DFT results

H2 Mn3 O16 P4 Sr2 (P21/c), (100) slab, top layer O, then Sr by r2SCAN+U -> specific surface energy 0.6 J/m^2